| crystal | space group | case | functional | remark | result | measured |
|---|---|---|---|---|---|---|
| nitrous oxide (N2O) | Pnma | sheared by +1.12% between the [001] and [100] axes | HSE06+D3 | - | mean distance to the nearest neighbour 1.146 Å; shortest distance from N to its first shell of neighbours 1.125 Å; longest distance from N to its first shell of neighbours 1.187 Å | - |
| CaCrBr6 | R-3 | - | PBEsol | - | formation energy -1.20 eV/atom | - |
| C7H5Cl2NO2 | P-1 | using the C7H5Br2NO2 cell parameters | r2SCAN+D3(BJ) | doubtful | hole mass (harmonic mean over directions) 3.503 m_e | - |
| Nb5TaC3N3 | P3m1 | - | EV93 | - | calculated band gap 0.00 eV | - |
| V4ZnC2As | P-6m2 | - | r2SCAN+D3(BJ)-ATM | - | density of states within about 0.2 eV of the Fermi level 0.507 states/eV per atom | - |
| Sc2Se3 | Fddd | +1% biaxial strain in the (001) plane | SG4 | - | calculated smallest direct gap 0.357 eV | unstrained Sc2Se3 (Fddd): band gap = 2.13 eV |
| AlB2-type chromium diboride | P6/mmm | biaxial ε_∥ = +2%, (0001) plane | HSE06 | doubtful | energy relative to the unstrained cell 13.78 meV/atom; mean in-plane stress, positive in tension 13.30 GPa | - |
| SeS | P1 | - | rMGGAC | doubtful | hole mass (harmonic mean over directions) 0.843 m_e | - |